BaDyCo4O7 (Cmc2_1)
functional: r2SCAN+U
hole mass along the a-axis: 2.1 m_0
m*h,∥c: 4.9 m_0

SnV2(PO4)3 (C2)
functional: r2SCAN+U
mh* (6° from c*): 25 m_0

NpBr6Cl (C2/m)
functional: r2SCAN+rVV10
m*h,∥c: 1.6 m_0
hole effective mass along the b axis: 32 m_0
effective hole mass mh along the reciprocal axis a*: 42 m_0

NaBiHgF6 (P3)
functional: r2SCAN meta-GGA
mh* (ab plane): 2.6 m_0
m*h,∥c: 1.9 m_0